Computed values

CF2 adsorbed on the clean adatom–rest-atom reconstructed Ge(111)-(2×2) surface, coverage 0.60 per nm², intact
functional: RPBE-D3//r2SCAN+rVV10
remark: the same calculation in r2SCAN+rVV10 missed its lab check; at best metastable, as a reacted form is lower in r2SCAN+rVV10; a bond of the surface opens
adsorption energy (negative if bound): -1.58 eV

Ti (titanium) (space group P63/mmc, No. 194), unsupported Ø 0.78 nm nanowire with [10-10] axial orientation, made, 14 atoms per repeat, 300 K, current along the wire
functional: PBEsol on rescaled r2SCAN geometries
remark: not checked against measurements; partly reconstructed from the ideal cut; a lower magnetic state may have been missed; functionals differ widely on its moments
ballistic conductance: 4.99 G₀
ballistic conductance per cross-sectional area: 0.830 ×10¹⁵ S/m²
ratio to the bulk's ballistic conductance per area: 1.32
ratio to the bulk's conductivity (at the same constant relaxation time): 0.871
share of the ballistic conductance in the majority spin channel: 47 %

monoclinic HfO2(010) between Mo(110) electrodes with 5.6 more O per nm², O atom (bonded to 1 Hf at 2.10 Å and 3 Mo at 2.11 to 2.29 Å; 2.2 Å from the defect's centre; 1.5 Å into the monoclinic HfO2(010) from the electrode's outer plane) at an O vacancy (1.7 Å into the monoclinic HfO2(010) from the electrode's outer plane) in a stack
functional: LAK ΔSCF on r2SCAN geometries
remark: atoms' shifts narrowly missed their lab check; one small model of the interface
core-level O 1s binding-energy shift (relative to the same atom without the defect): 0.20 eV

HfZrO4 (HZO) (space group Pc, No. 7), Mg_{Hf}-C_{O} associate, an ordered alloy, in its lowest form at each charge
functional: DD-r2SCAN
remark: not checked against measurements
relaxation volume (charge -2, Fermi level at the valence band top): 7.1 Å³
relaxation volume (charge -2, Fermi level at the conduction band bottom): 2.8 Å³
slope of the formation energy with tensile biaxial strain in the (001) plane (charge -2, Fermi level at the valence band top): -54 meV/%
slope of the formation energy with tensile strain under uniaxial stress along [100] (charge -2, Fermi level at the valence band top): 124 meV/%

the reaction CH3CH2OH* → CH3CH2O* + H* on Mo(110) precovered with 1.7 PhEt per nm², 1.75 nm² cell, PhEt: ethylbenzene
functional: rev-vdW-DF2
remark: not checked against measurements; the search may have missed a lower arrangement of the layer
reaction energy (each species adsorbed separately): -1.61 eV

clean (001)-oriented C54 TiSi2 surface, surface Ti atom (bonded to H and 8 Si, and to Si of the adsorbate; level with the adsorbate-free surface's top heavy atom; one of 2 alike) beside reacted SiH3Cl (split into SiH3 (on Si and Ti) and Cl (on Ti)), coverage 0.64 per nm²
functional: r2SCAN ΔSCF on r2SCAN+rVV10 geometries
remark: its lab check passed, but had no case like this; the thin slab distorts; the surface is metastable, as it has a lower form; other products may be lower
core-level Ti 2p3/2 binding-energy shift (relative to the substrate's own line): 0.53 eV
initial-state part of the Ti 2p3/2 shift (relative to the substrate's own line): 0.86 eV
final-state (screening) part of the Ti 2p3/2 shift (relative to the substrate's own line): -0.33 eV

heavily hafnium-doped GaAs (F-43m, 1.4×10²¹ dopant atoms/cm³ on 6.25% of the gallium sites), periodic array of neutral dopants, at the undoped r2SCAN lattice, no spin-orbit coupling
functional: HSE06 on r2SCAN geometries
remark: not checked against measurements
shift of the valence band edge on doping (aligned at the host's cores): -0.222 eV
spectral weight kept by the valence band edge: 90 %
share of the valence band edge on Hf: 5.1 %
spin splitting of the valence band edge (minority minus majority): 0.019 eV
shift of the conduction band edge on doping (aligned at the host's cores): 0.117 eV
spectral weight kept by the conduction band edge: 90 %

second transition state in the aqueous cleavage of the Si-C bond of SiF3-CH=CH2 (a cluster model of a low-k film, as made or after a plasma) by acid hydrolysis with H3O⁺, 3 further explicit waters, etchant at 1 mol/L, associative path; at this point: Si-O forms, Si-C breaks and 2 H transfers
functional: ωB97M-V/SMD//B3LYP-D4
Si-C Wiberg bond order (bond to the leaving group): 0.54
intrinsic atomic orbital charge on the central Si: 1.97 e
intrinsic atomic orbital charge on the leaving C: -0.67 e

dissociation of adsorbed SiH2I2 into adsorbed SiHI2 and adsorbed H on the Si-terminated (011) surface of PtSi (b < a < c setting) precovered with 15.8 Si per nm², 1.58 nm² cell
functional: harmonic transition-state theory on RPBE//rev-vdW-DF2
remark: the surface itself rearranges; the layer rearranges into a lower form than its reference; an adsorbed state may be short-lived; the search may have missed a lower arrangement of the layer
log10 of the backward rate constant in s⁻¹ (300 °C, per site at unit coverages): -0.9

monoclinic HfO2 (space group P21/c), vacancy of O next to interstitial H, on the O site with 3 Hf neighbours at a mean 2.08 Å, net spin 0 μB at charge +3 and 1 μB at charge +2
functional: r²SCAN
remark: one charge is never the lowest (negative U); the pair isn't bound at some charges; such values missed their lab check
emission width at 0 K (electron capture at charge +3): 0.48 eV

a bilayer of GaSe-type Ga2SeTe (Se-Ga-Ga-Te from the bottom) in AbbA BaaB stacking, sites lettered from the bottom, anions in capitals
functional: r2SCAN+rVV10
remark: not checked against measurements
electrostatic potential step (vacuum above minus below): 686.2 mV
electron transfer from the lower layer to the upper: 0.95 ×10¹² cm⁻²

carbon interstitial close to the amorphous HfO2/amorphous InGaZn4O7 interface, 1.7 Å into the amorphous InGaZn4O7 from interface 2, bonded to 3 O at charge +4, bonded to 2 O + 1 Zn at charge +2
functional: HSE06
remark: one site in one model; shallow levels aren't counted
stable charge across the gap of amorphous InGaZn4O7: 4 e

CH3C(O)2CHC(CH)O adsorbed on Ir(100)
functional: RPBE//rev-vdW-DF2
remark: the same calculation in rev-vdW-DF2 missed its lab check
formation energy (against CH4(g), H2O(g) and H2(g)): 7.67 eV

c-boron nitride, H_{i}-S_{N} associate, charge 0, atom: S with 4 B at 1.77 to 2.00 Å, part of the defect
functional: r2SCAN ΔSCF
remark: such values missed their lab check, which had only other elements
core-level S 2p binding-energy shift (relative to S on N's site at charge +1): -1.67 eV
initial-state part of the S 2p shift (relative to S on N's site at charge +1): -1.63 eV
final-state (screening) part of the S 2p shift (relative to S on N's site at charge +1): -0.04 eV

a single Mn adatom on Cu(100) under 1.5% of biaxial tension
functional: RPBE
remark: not checked against measurements
hopping diffusion barrier in the easiest direction: 0.440 eV
barrier for exchange with a surface atom: 0.585 eV

bixbyite indium oxide, H_{i}-N_{O} associate, net spin 1 μB at charge +1 and 0 μB at charge 0, in a metastable form at charge 0
functional: HSE06
remark: one charge is never the lowest (negative U); such energies were too low in their lab check
vertical photoionization energy (electron release from charge 0): 2.02 eV